Task: estimate the GGA-PBEsol result for WTaO5 (space group Amm2, No. 38).
Answer: D_calc 7.808 g/cc, average nearest-neighbor distance 1.919 Å, unit-cell parameter a 3.831 Å, b lattice parameter 3.819 Å, lattice parameter c 12.93 Å and average distance from the Ta site to its 6 nearest neighbors 1.995 Å

Q: What does PBE+D3(BJ) give for W2SSe3 (space group P-3m1) (P-3m1 order with 5% unlike pairs)?
A: The D_calc is 9.161 g/cc, the average nearest-neighbor distance is 2.494 Å, the unit-cell parameter a is 3.248 Å and the lattice parameter c is 25.27 Å.

Task: estimate the GGA-PBEsol result for VMoNb2S8 (space group Pm, No. 6).
Answer: D_calc 4.680 g/cc, average nearest-neighbor distance 2.372 Å, unit-cell parameter a 6.067 Å, b lattice parameter 3.206 Å, lattice parameter c 10.75 Å and conventional-cell β 90.26 degrees

Q: What does GGA-PBEsol give for Zn3Au (space group R-3m, No. 166)?
A: The D_calc is 10.95 g/cc, the average nearest-neighbor distance is 2.668 Å, the unit-cell parameter a is 2.838 Å, the lattice parameter c is 25.64 Å and the average distance from the Zn site to its 12 nearest neighbors is 2.757 Å.

Q: What does GGA-PBE give for face-centered cubic Rh?
A: The D_calc is 12.15 g/cc, the average nearest-neighbor distance is 2.710 Å, the unit-cell parameter a is 3.832 Å and the average distance from the Rh site to its 12 nearest neighbors is 2.710 Å.
In experiments on Rh (Fm-3m), the density is 12.42 g/cm³ (initial density of shock-test samples) and a = 3.805 Å (fcc).

Q: What does GGA-PBE give for BiLaNa (space group I4/mmm, No. 139)?
A: The D_calc is 5.604 g/cc, the average nearest-neighbor distance is 3.296 Å, the unit-cell parameter a is 5.032 Å, the lattice parameter c is 17.36 Å and the average distance from the Na site to its 13 nearest neighbors is 3.936 Å.

Q: What does r²SCAN give for AlInO3 (space group Imma, No. 74)?
A: The D_calc is 6.335 g/cc, the average nearest-neighbor distance is 1.937 Å, the unit-cell parameter a is 5.248 Å, the b lattice parameter is 7.493 Å, the lattice parameter c is 5.061 Å and the average distance from the In site to its 5 nearest neighbors is 2.181 Å.

Task: estimate the GGA-PBEsol result for wurtzite Si0.5Ge0.5.
Answer: D_calc 3.903 g/cc, average nearest-neighbor distance 2.401 Å, unit-cell parameter a 3.913 Å, lattice parameter c 6.463 Å and minimum nearest-neighbour distance for Si 2.401 Å

Q: What does rev-vdW-DF2 give for ordered W0.25Mo0.75Se2 (space group P-6m2, No. 187)?
A: The D_calc is 7.439 g/cc, the average nearest-neighbor distance is 2.541 Å, the unit-cell parameter a is 3.303 Å, the lattice parameter c is 26.08 Å and the average distance from the Se site to its 3 nearest neighbors is 2.541 Å.

Q: What does GGA-PBE give for Hf2TiKO6 (space group C2/m, No. 12)?
A: The D_calc is 5.782 g/cc, the average nearest-neighbor distance is 2.070 Å, the unit-cell parameter a is 11.18 Å, the b lattice parameter is 5.685 Å, the lattice parameter c is 5.438 Å and the conventional-cell β is 116.2 degrees.

Q: What does GGA-PBEsol give for OsSe2 (space group Pa-3, No. 205)?
A: The D_calc is 11.02 g/cc, the average nearest-neighbor distance is 2.468 Å, the unit-cell parameter a is 5.942 Å and the average distance from the Os site to its 6 nearest neighbors is 2.468 Å.
In the lab, OsSe2 (Pa-3) shows a = 5.945 Å (pyrite type).

Task: estimate the GGA-PBEsol result for AgNiCo2 (space group I4/mmm, No. 139).
Answer: D_calc 9.861 g/cc, average nearest-neighbor distance 2.526 Å, unit-cell parameter a 3.572 Å, lattice parameter c 7.508 Å and average distance from the Ag site to its 12 nearest neighbors 2.569 Å

Task: estimate the GGA-PBEsol result for PdNa2H4 (space group I4/mmm, No. 139).
Answer: D_calc 2.879 g/cc, average nearest-neighbor distance 1.884 Å, unit-cell parameter a 5.256 Å, lattice parameter c 6.532 Å and average distance from the Na site to its 8 nearest neighbors 2.483 Å

Q: What does GGA-PBEsol give for ReTiNb2 (space group P2/m, No. 10)?
A: The D_calc is 10.77 g/cc, the average nearest-neighbor distance is 2.699 Å, the unit-cell parameter a is 2.802 Å, the b lattice parameter is 4.518 Å, the lattice parameter c is 5.220 Å and the conventional-cell β is 101.6 degrees.

Task: estimate the PBE+D3(BJ) result for WNbS2Se2 (space group P3m1, No. 156).
Answer: D_calc 7.191 g/cc, average nearest-neighbor distance 2.479 Å, unit-cell parameter a 3.286 Å, lattice parameter c 12.31 Å and average distance from the Nb site to its 6 nearest neighbors 2.515 Å

Q: What does rVV10 give for AlBP2 (space group P-6m2, No. 187)?
A: The D_calc is 1.937 g/cc, the average nearest-neighbor distance is 2.108 Å, the unit-cell parameter a is 3.651 Å, the lattice parameter c is 7.409 Å and the average distance from the Al site to its 3 nearest neighbors is 2.108 Å.